At the DFT (r2SCAN) level, a randomly mixed alloy of Cu$_3$Sb$_{0.75}$Fe$_{0.25}$S$_4$ (I$\bar{4}$2m, no. 121) shows a mixing energy of -1.0 meV/atom, an interaction parameter of -0.042 eV per shared site, a net spin moment of 0.10 μB/atom, a density of 4.66 g/cm³ and a volume above Vegard's law of -0.1 %.